Rh at the bcc Mo Σ19 (116)[1-10] symmetric tilt boundary, one impurity atom per 0.61 nm²
functional: r2SCAN
remark: this method missed its lab check
E_seg at the most favorable segregation site, relative to a substitutional site in bulk Mo (negative if bound): -1.62 eV